Simulation summary

## CrB-type YSi (Cmcm), r2SCAN structure, axes c < a < b
r2SCAN + Boltzmann transport with a constant mean free path results
remark: this method missed its lab check; so anisotropic that a polycrystal's value can lie far from the mean
apparent carrier density from the size of the mean Hall coefficient at 295 K: 5.11 ×10²² cm⁻³
Hall mobility at 295 K per nm of mean free path: 0.687 cm²/(V s)

## single oxygen atom on the (111) face of platinum
r2SCAN+rVV10 results
remark: this method missed its lab check on barriers; the program warned about an electronic state
hopping diffusion barrier in the easiest direction: 0.735 eV

## reaction Mo((CH3)3CN)2* → Mo(CH3C(CH2)(CH3)N)((CH3)3CN)* + H* on Si-terminated tetragonal MoSi2(112)
RPBE//rev-vdW-DF2 results
remark: this method puts whole depositions too far uphill
reaction energy (each species adsorbed separately): -0.85 eV

## gas-phase EI fragmentation MoCl3Br + e⁻ → [MoCl3]⁺ + Br + 2e⁻
B2GP-PLYP-D3(BJ)//ωB97X-D3(BJ) results
remark: not checked against measurements
thermochemical threshold energy at 0 K: 11.82 eV

## P4mm BaTiO3(001) slab between two RuO2-terminated SrRuO3(001) electrodes held at the same potential, 17 cation planes thick, ending in BaO, at -2% biaxial strain, cubic perovskite SrRuO3 strained to fit the film, abrupt single-domain model
PBEsol with a finer k-mesh on r2SCAN+rVV10 geometries results
remark: the same calculation in HSE06 missed its lab check; sensitive to spin; carriers spilled into the film in r2SCAN+rVV10, so barriers and fields reflect a pinned band edge, not the interface
electron barrier (interface that the polarization points away from): 0.99 eV
electron barrier (interface that the polarization points toward): -0.13 eV
hole barrier (interface that the polarization points away from): 0.85 eV
hole barrier (interface that the polarization points toward): 1.98 eV

## aqueous [Si(C3H2O4)(C3H3O4)(OH)(H2O)2], octahedral, singlet, ligand bound by 3 carboxyl O, protonated at carboxyl O; ligand, in any protonation state: malonate
ωB97M-V/SMD//B3LYP-D4 with no outer waters results
intrinsic atomic orbital charge on Si: 1.84 e
intrinsic atomic orbital charge on the C3H3O4 ligand: -0.44 e
intrinsic atomic orbital charge on the C3H2O4 ligand: -1.23 e
mean intrinsic atomic orbital charge per water ligand: 0.18 e
intrinsic atomic orbital charge on the hydroxide ligand: -0.53 e
intrinsic atomic orbital charge on the most positive H: 0.452 e

## α-cristobalite SiO2(101) surface with 2.4 OSi(CH3)3 and 2.4 OH groups per nm², surface C atom (bonded to 3 H, and to C of the adsorbate; 1.8 Å above the adsorbate-free surface's top heavy atom) beside reacted 3-hexyne (turned into C7H13 (with CH3 from the slab, on Si)), coverage 0.61 per nm²
PBEsol ΔSCF on r2SCAN+rVV10 geometries results
remark: its lab check passed, but had no case like this; one of several forms of this termination; other products may be lower
core-level C 1s binding energy (from the vacuum level of the adsorbate-free surface, calibrated to one measured line): 289.57 eV

## SiMe3(NMe2) adsorbed on fluorinated wurtzite ZnO(10-10), with 11.9 F per nm², coverage 0.75 per nm², intact
HSE06-D3//r2SCAN+rVV10 results
remark: not checked against measurements; the surface is metastable, as it has a lower form; a bond of the surface opens
adsorption energy (negative if bound): -1.51 eV

## a-InGaZnO (In:Ga:Zn = 2:1:3), O atom (bonded to 3 In and 1 Zn; 2.79 Å from the defect) at an O vacancy holding two H (charge 0; as two H on metals; the missing O was bonded to 1 In and 2 Zn; nearest metals Zn at 2.2 Å, In at 2.2 Å, Zn at 2.4 Å, In at 2.9 Å and Zn at 3.2 Å)
LAK on r2SCAN geometries results
remark: such values missed their lab check; a learned potential made the glass
quadrupole coupling C_Q of ¹⁷O: 2.89 MHz

## 2H⁺/2e⁻ reduction of [SbF(OH)5]⁻ to [SbF(OH)3]⁻ and 2 H2O in water
ωB97M-V/SMD//B3LYP-D4 with 12 explicit outer waters plus a DLPNO-CCSD(T) correction found without them results
remark: the method's mean absolute error on like measurements is 0.09 V
standard reduction potential vs SHE: 0.39 V

## a-InZnO (In:Zn = 1:1), Zn atom (neighbours O at 1.90, 1.93, 1.94 and 2.05 Å; nearest metal Zn at 2.81 Å; 3.14 Å from the defect) at interstitial H (charge +1; as a hydroxyl; nearest metals Zn at 2.3 Å, Zn at 2.5 Å, In at 2.7 Å, Zn at 2.7 Å and In at 2.9 Å)
HSE06 ΔSCF on r2SCAN geometries results
remark: not checked against measurements; a learned potential made the glass; includes a lasting rearrangement of the glass; without the cell's charged background, about 0.2 eV higher per unit of positive charge
core-level Zn 2p binding-energy shift (relative to its element's mean in the defect-free film): 0.19 eV

## ZrN (Fm-3m), free-standing 1.15 nm thick (100) film, 5 atomic layers, 300 K, current along [001]
PBEsol + non-self-consistent spin-orbit coupling on rescaled r2SCAN geometries results
remark: not checked against measurements
ballistic conductance per width: 14.1 G₀/nm
ballistic conductance per cross-sectional area: 0.960 ×10¹⁵ S/m²
ratio to the bulk's ballistic conductance per area: 0.912
ratio to the bulk's conductivity (at the same constant relaxation time): 0.798